{"compound": "3R-GaSe", "system": "Zr_Ga (site 1 of 2), substituted fraction x = 1/14", "method": "rVV10", "net magnetic moment of the simulation cell (spin only) [μ_B]": 1, "highest spin moment of any atom [μ_B]": 0.416}
{"compound": "alpha-Cu3V2O8", "system": "boron replacing copper (5-fold site), 1-in-6 replacement", "method": "PBEsol+U", "net magnetic moment of the simulation cell (spin only) [μ_B]": 3.999, "highest spin moment of any atom [μ_B]": 0.703}
{"compound": "Cd4HgZnSe6", "space_group": "P3m1, No. 156", "system": "Ag_Cd (site 3 of 4), substituted fraction x = 1/16", "method": "LDA", "remark": "doubtful", "net magnetic moment of the simulation cell (spin only) [μ_B]": 0.002, "highest spin moment of any atom [μ_B]": 0.000}
{"compound": "LiAlPb2O6", "space_group": "R3, No. 146", "system": "V_Pb (q = 0) (site 1 of 2), 40-atom supercell", "method": "r²SCAN", "net magnetic moment of the simulation cell (spin only) [μ_B]": 4, "highest spin moment of any atom [μ_B]": 0.639}
{"compound": "gamma-Li3PS4", "system": "V_Li (q = 0) (site 2 of 2), 32-atom supercell", "method": "mTASK", "net magnetic moment of the simulation cell (spin only) [μ_B]": 1.003, "highest spin moment of any atom [μ_B]": 0.188}
{"compound": "CaMnF5", "space_group": "C2/c, No. 15", "system": "Sn_Mn, substituted fraction x = 1/4", "method": "PBEsol", "remark": "not the ground state", "net magnetic moment of the simulation cell (spin only) [μ_B]": 13, "highest spin moment of any atom [μ_B]": 3.681}
{"compound": "ordered Na0.5Li0.5SnBr3", "space_group": "R3, No. 146", "system": "Bi_Sn (site 1 of 2), substituted fraction x = 1/6", "method": "HSE06", "net magnetic moment of the simulation cell (spin only) [μ_B]": 1, "highest spin moment of any atom [μ_B]": 0.403}
{"compound": "Ca6Sn2O", "space_group": "Fm-3m, No. 225", "system": "V_Sn (q = 0), 36-atom supercell", "method": "TASK", "remark": "doubtful: the moment doesn't fit the electron count, so bands are partly filled on this k-mesh", "net magnetic moment of the simulation cell (spin only) [μ_B]": 1.5, "highest spin moment of any atom [μ_B]": 0.033}
{"compound": "Ca2RuAgO6", "space_group": "R3", "system": "neutral Ca vacancy (site 2 of 2), 40-atom cell", "method": "vdW-DF-cx", "net magnetic moment of the simulation cell (spin only) [μ_B]": 2, "highest spin moment of any atom [μ_B]": 0.431}
{"compound": "rhombohedral Al4C3", "space_group": "R-3m", "system": "Cu substituting for Al (site 2 of 2), 1 in 16", "method": "WC", "remark": "doubtful", "net magnetic moment of the simulation cell (spin only) [μ_B]": 0.349, "highest spin moment of any atom [μ_B]": 0.062}
{"compound": "Ga2Al5N7", "space_group": "Imm2, No. 44", "system": "C_N (site 2 of 4), 7.14% C-doped", "method": "r²SCAN", "net magnetic moment of the simulation cell (spin only) [μ_B]": 1, "highest spin moment of any atom [μ_B]": 0.469}
{"compound": "ScMnO3", "space_group": "P21/c, No. 14", "system": "N_O (site 1 of 3), substituted fraction x = 1/24", "method": "MS-B86bl", "remark": "not the ground state", "net magnetic moment of the simulation cell (spin only) [μ_B]": 31, "highest spin moment of any atom [μ_B]": 3.704}
{"compound": "RbAmCO5", "space_group": "P63/mmc, No. 194", "system": "V_O (q = 0) (3-fold site), 48-atom supercell", "method": "N12", "net magnetic moment of the simulation cell (spin only) [μ_B]": 24, "highest spin moment of any atom [μ_B]": 4.408}
{"compound": "Cs3RbTe2", "space_group": "P-4m2", "system": "neutral Cs vacancy (site 1 of 3), 24-atom cell", "method": "vdW-DF-C09", "remark": "doubtful: the moment doesn't fit the electron count, so bands are partly filled on this k-mesh", "net magnetic moment of the simulation cell (spin only) [μ_B]": 0.888, "highest spin moment of any atom [μ_B]": 0.126}
{"compound": "Na2FeBr4", "space_group": "Cmmm", "system": "Cl substituting for Br (5-fold site), 25% Cl", "method": "r²SCAN", "net magnetic moment of the simulation cell (spin only) [μ_B]": 4, "highest spin moment of any atom [μ_B]": 3.611}
{"compound": "LiNbO2", "space_group": "P63/mmc", "system": "Mn substituting for Li, 1 in 8", "method": "WC", "net magnetic moment of the simulation cell (spin only) [μ_B]": 4.048, "highest spin moment of any atom [μ_B]": 4.075}